DFT results

AlGa5N2As4 (space group Cm), uniaxially strained by -3% along [001] | r²SCAN | longest As bond length in the first coordination shell: 2.468 Å | average transverse strain: 0.791 %
Sr2Ni2As2N (space group C2/m), +1% uniaxial strain along [001] | r²SCAN | longest As bond length in the first coordination shell: 2.392 Å | average transverse strain: -0.213 %
As2S3 (space group P-1), biaxial ε∥ = -1%, (001) plane | HSE06+D3 | longest As bond length in the first coordination shell: 2.262 Å
Al3Sb2As (space group Cmcm), uniaxially strained by +2.4% along [001] | r²SCAN | longest As bond length in the first coordination shell: 2.778 Å | average transverse strain: -0.660 %
MoAs2 (space group Cmc21), under an applied pressure of 12 GPa | r²SCAN | longest As bond length in the first coordination shell: 2.553 Å | volumetric strain: -6.594 %
MnP-type MoAs (space group Pnma), uniaxially strained by -0.75% along [010] | r²SCAN | longest As bond length in the first coordination shell: 2.974 Å | average transverse strain: 0.200 %
GaIn5N2As4 (space group Cm), biaxial ε∥ = -2%, (010) plane | r²SCAN | longest As bond length in the first coordination shell: 2.762 Å | ε⊥ (normal to the (010) plane): 2.115 %